Simulation summary

At the LAK on r²SCAN geometries level, an O atom (bonded to 1 In and 2 Zn; 2.92 Å from the defect) at interstitial H (charge +1; as a hydroxyl; nearest metals Zn at 2.5 Å, In at 2.6 Å, In at 2.6 Å, Zn at 2.7 Å and In at 2.8 Å) in amorphous indium-zinc oxide (2:1 In:Zn) (remark: such values missed their lab check; a learned potential made the glass) shows a quadrupole coupling C_Q of ¹⁷O of 3.68 MHz.
At the LAK on r²SCAN geometries level, an O atom (bonded to 3 In; 2.56 Å from the defect) at an O vacancy with one H 4.3 Å away (charge -1; as H on metal; the missing O was bonded to 2 In and 1 Ga; the metals nearest to the vacant site are In at 1.8 Å, In at 2.0 Å, In at 2.2 Å, In at 2.3 Å and In at 3.8 Å) in amorphous indium-gallium oxide (2:1 In:Ga) (remark: such values missed their lab check; a learned potential made the glass; it may ionize in a larger cell; metals trap two of the electrons, and in HSE06 such forms are almost never as stable as charge +1) shows a quadrupole coupling C_Q of ¹⁷O of -2.77 MHz.
At the LAK on r²SCAN geometries level, an O atom (bonded to 2 In and 1 Ga; 2.86 Å from the defect) at an O vacancy holding one H (charge +1; as H on metal; the missing O was bonded to 4 In; nearest metals In at 2.0 Å, In at 2.2 Å, In at 2.2 Å, In at 2.3 Å and Ga at 3.3 Å) in amorphous indium gallium zinc oxide with an atomic ratio of In:Ga:Zn = 3:2:1 (remark: such values missed their lab check; a learned potential made the glass) shows a quadrupole coupling C_Q of ¹⁷O of 4.84 MHz.
At the r²SCAN level, an O atom (bonded to 3 Ga; 2.61 Å from the defect) at interstitial H (charge -1; as H on metal; nearest metals Ga at 1.5 Å, Zn at 2.1 Å, Ga at 2.5 Å, Ga at 2.8 Å and Ga at 2.9 Å) in amorphous gallium-zinc oxide (5:1 Ga:Zn) (remark: such values missed their lab check; a learned potential made the glass; usually not the lowest form at this charge) shows a quadrupole coupling C_Q of ¹⁷O of 5.15 MHz and a field-gradient asymmetry η of 0.19.